First-principles data

RPBE on r²SCAN+rVV10 geometries run on one Zn atom on free-standing monolayer 1T-PtS2 with two S vacancies, one in each face and as close as they can be (remark: the same calculation in r2SCAN+rVV10 missed its lab check; the empty opening is metastable) finished: binding strength at the deepest site, measured from the isolated atom (positive if bound) = 0.94 eV, energy at the penetration transition state, referenced to the free atom = 0.43 eV, most favourable site energy, adatom on the perfect sheet taken as zero = -0.77 eV, relative energy of the pass-through transition state (zero: adatom on pristine sheet) = 0.60 eV